We ran DFT-HSE06 on the N5 Ti2 Zr3 (110) surface (space group No. 139) (8.9 Å film) and found that its theoretical band-gap energy is 0.0 eV. We ran DFT-PBEsol on the Hf6 Pt1 Te2 (10-10) surface (space group No. 189) (6.6 Å film) and found that its density of states N(E) averaged over approximately EF ± 0.2 eV is 1.119 states/eV per atom. We ran DFT-r2SCAN on a slab model of the (0001) surface of Mo1 Ru2 (about 13 Å thick, with Ni for the outermost Ru) and found that its work function Φ is 4.2 eV. We ran DFT-PBEsol on Br5 Cd1 Cl1 Rb1 Sb1 (space group No. 1) and found that its polycrystalline transverse sound velocity is 1.077 km/s and its Debye characteristic temperature from elastic data is 108.6 K. When a neutral F vacancy (V_F) in Bi1 Cs2 F6 (space group No. 164) (27-atom cell) is calculated with r²SCAN+D3(BJ)-ATM+SOC (remark: doubtful: the average over energy may be far from the value at the Fermi level itself, and can even change the other way), the density of states N(E) averaged over approximately EF ± 0.4 eV is 0.179 states/eV per atom. When Sn-site Be (Be_Sn) in Cu3 Sn1 (space group No. 194) (1 in 6) is calculated with DFT-PBEsol, the substitution energy E_sub is 0.5 eV. When Co8 Ga4 Nb1 Ta3 (space group No. 221) is calculated with DFT-PBEsol, the net magnetic moment μ is 0.5 μB/atom. We ran DFT-HSE06 on a slab model of the (001) surface of Cu1 Hf1 Si4 Zr1 (about 7 Å thick (on the ordered crystal's own axes)) and found that its work function Φ is 4.3 eV. We ran HISS on a slab model of the (101) surface of Ag2 In1 (about 8 Å thick ({610} on the underlying cubic axes), with Sn for the outermost In) (remark: doubtful) and found that its density of states N(E) averaged over approximately EF ± 0.2 eV is 0.293 states/eV per atom. We ran DFT-HSE06 on the (11-20) surface of IrCo2 (space group P-6m2) (7.8 Å film) (remark: not the ground state) and found that its work function Φ is 4.3 eV. We ran DFT-r2SCAN on Cd-site Ag (Ag_Cd) in Cd2 O1 Se1 (space group No. 122) (1 in 16) and found that its cell spin magnetic moment is 1 Bohr magnetons and its max. atomic spin moment ms is 0.223 Bohr magnetons. We ran DFT-PBEsol on Ag1 V1 Zr1 (space group No. 129) and found that its incompressibility is 126 GPa. When the As1 Pt1 Sb1 (001) surface (space group No. 14) (6.3 Å film) is calculated with TM, the density of states N(E) averaged over approximately EF ± 0.2 eV is 0.428 states/eV per atom. When Ge-site Pb (Pb_Ge) in Co7 Ge6 Zr4 (space group No. 229) (1 in 12) is calculated with DFT-PBEsol, the density of states N(E) averaged over approximately EF ± 0.4 eV is 0.581 states/eV per atom. We ran DFT-HSE06 on F5 Rb2 Ti1 (space group No. 71) and found that its theoretical band-gap energy is 2.9 eV. When the Cd1 Hg2 S1 Te2 (100) surface (space group No. 44) (11.2 Å film) is calculated with DFT-r2SCAN, the surface energy per unit area is 0.2 J/m2. We ran DFT (LDA) on the Si1 Te4 Tl2 Zn1 (100) surface (space group No. 121) (16.7 Å film) and found that its EA is 5.0 eV. We ran DFT-PBEsol on C1 Cr1 N1 Nb1 (space group No. 123) and found that its density of states N(E) averaged over approximately EF ± 0.4 eV is 0.384 states/eV per atom and its max. atomic spin moment ms is 2.147 Bohr magnetons. When Au-site Pt (Pt_Au) (next to 10 Au and 2 Cr) in Au8 Cr1 (space group No. 139) (1 in 24) is calculated with r²SCAN+rVV10 (remark: doubtful: it includes the strain energy of another functional's geometry), the substitution energy E_sub is -0.1 eV. We ran DFT-r2SCAN on Sc2Si2O7 (space group P21/c) and found that its mean interatomic distance between silicon and its 4 nearest neighbouring atoms is 1.626 Å. When As3 N4 O4 Sb1 (space group No. 1) is calculated with DFT-PBEsol, the polycrystalline longitudinal elastic wave velocity vl is 3.861 km/s, the polycrystalline transverse sound velocity is 2.216 km/s and the Debye characteristic temperature from elastic data is 289.2 K. We ran optB88-vdW on the Co1 Cu2 Ni1 (11-20) surface (space group No. 166) (7.4 Å film) and found that its work function Φ is 4.4 eV. When Ir substituting for Bi in rhombohedral BiAlO3 (space group R3c) (25% Ir) is calculated with DFT-HSE06, the unit-cell edge length a is 5.283 Å, the length of lattice vector c is 13.38 Å, the avg. dopant–NN distance (6 neighbors) is 2.122 Å and the ΔV_atom/V_atom is -3.089 %. When As3 Pt2 Sb1 Sr2 (space group No. 38) is calculated with DFT-r2SCAN, the atomic volume is 23 A^3/atom.